Task: estimate the rev-vdW-DF2 result for a neutral Au vacancy in Mg3AuN in Pm-3m (40-atom cell, from the pure elements) (remark: doubtful: it includes the strain energy of another functional's geometry).
Answer: formation energy E_f 2.0 eV

Q: What does HSE06 hybrid DFT give for the neutral carbon vacancy (VC) in RbAmCO5 in P6_3/mmc, hexagonal (48-atom cell, from the pure elements) (remark: doubtful: it includes the strain energy of another functional's geometry)?
A: The formation energy E_f is 9.6 eV.

Q: What does r2SCAN+SOC give for neutral germanium on the silicon site (GeSi) (site 2 of 2) in SnGe3Si in Cm, monoclinic (30-atom cell, from the pure elements) (remark: doubtful: it includes the strain energy of another functional's geometry)?
A: The formation energy E_f is -0.1 eV.

Task: estimate the r2SCAN meta-GGA result for a neutral native tin interstitial (Sn_i) in SnGe7Si4 in Pm, monoclinic (24-atom cell, from the pure elements) (remark: doubtful: the cell, or its vacuum, may be too small for this result).
Answer: formation energy E_f 4.1 eV

Q: What does DFT (PBEsol) give for the neutral phosphorus vacancy (VP) in ScPt5P (scandium platinum phosphide) in P4/mmm, tetragonal (28-atom cell, from the pure elements)?
A: The formation energy E_f is 3.2 eV.

Task: estimate the BEEF-vdW result for neutral interstitial hydrogen (H_i) in W3B (tungsten boride) in Cmcm, orthorhombic (24-atom cell, B-rich) (remark: doubtful: it includes the strain energy of another functional's geometry).
Answer: formation energy E_f 0.3 eV

Q: What does r2SCAN+D3(BJ) give for the neutral indium vacancy (VIn) (next to 4 As) in In2Ga4As5Sb in Pm, monoclinic (24-atom cell, from the pure elements) (remark: doubtful)?
A: The formation energy E_f is 3.3 eV.

Task: estimate the DFT (PBEsol) result for neutral magnesium on the calcium site (MgCa) (site 1 of 2) in Ca3MgIn12 intermetallic in P4/mmm, tetragonal (32-atom cell, from the pure elements).
Answer: formation energy E_f 1.4 eV

Q: What does PET-MAD-S 1.6 (machine-learned potential) give for neutral vanadium on the molybdenum site (site 2 of 3) in TaVMo6 intermetallic in P4/mmm, tetragonal (32-atom cell, from the pure elements)?
A: The formation energy E_f is -0.1 eV.

Q: What does r2SCAN+D4+SOC give for a neutral P-on-Al antisite (site 2 of 2) in Ga6Al2P5Sb3 in R3m (48-atom cell, from the pure elements) (remark: doubtful: it includes the strain energy of another functional's geometry)?
A: The formation energy E_f is 2.1 eV.

Q: What does MACE-MPA-0 (machine-learned potential) give for a neutral H interstitial in Au2CuSnTe4 in I-42m (32-atom cell, from the pure elements)?
A: The formation energy E_f is 0.6 eV.

Task: estimate the DFT (PBEsol) result for a neutral W interstitial in hP16-WB3 in P63/mmc (48-atom cell, B-rich).
Answer: formation energy E_f 2.3 eV